Computed values

formula; case; theory; remark; result
a shorted capacitor of wurtzite Al0.67Sc0.33N (0001) between Mo(110) electrodes; 8 cation planes thick, ordered alloy with zigzag chains of the rarer cation, bcc Mo strained to fit the film, abrupt single-domain model, with 1/3 H added for each outermost cation at its top interface, at the bottom electrode; PBEsol with a finer k-mesh on r2SCAN+rVV10 geometries; "the same calculation in r2SCAN+rVV10 missed its lab check; includes any change in the interface's bonding"; change in electron barrier height on polarisation reversal (pointing away from the electrode minus towards it) -0.28 eV
solid Zn(C11H11N2)2 (C11H11N2 has SMILES Cc1cc(C)c(-c2ccccn2)[n-]1); molecular solid crystallizing in P-1, primitive cell containing 4 formula units; rev-vdW-DF2; "this method missed its lab check on differences between like compounds; this functional's sublimation energies depend on the pseudopotentials"; "sublimation energy excluding zero-point and thermal contributions 155.2 kJ/mol; sublimation enthalpy at 298 K, estimated as the static lattice energy magnitude minus 2RT 150.2 kJ/mol; rigid-molecule static sublimation energy (in-crystal molecular geometry) 161.7 kJ/mol; ΔE_relax (isolated molecule, crystal geometry → optimized geometry) -6.5 kJ/mol"
gas-phase dissociation Co(CO)(NO)(thf)⁻ (in loosely held pieces) → Co(CO)(NO)⁻ + THF; thf: tetrahydrofuran; ωB97M-V//ωB97X-D3(BJ); "not checked against measurements; spin-contaminated"; dissociation energy D_0 0.31 eV
a single Si adatom on Ni(100); -; RPBE; -; "adatom–Ni bond length (shortest) at the lowest-barrier diffusion transition state 2.17 Å; adatom z coordinate at the saddle point of the easiest hop, with the clean surface's topmost atom at z = 0 1.74 Å; net atomic charge from Bader analysis at the saddle of the easiest hop 0.50 e; magnitude of the adatom's Hirshfeld spin moment at the transition state of the lowest-barrier hop 0.10 μ_B"